Computed values

| compound | case | theory | remark | +2/0 trap level above the valence band edge of amorphous Y₂O₃ [eV] |
|---|---|---|---|---|
| an O vacancy near the interface of amorphous Y2O3 on amorphous SiO2 | 0.2 Å into the amorphous SiO2 from interface 1, at a site bonded to 2 Si + 1 Y | HISS | one site in one model; not converged with the cell's size; the same calculation in HSE06 missed its lab check | 1.79 |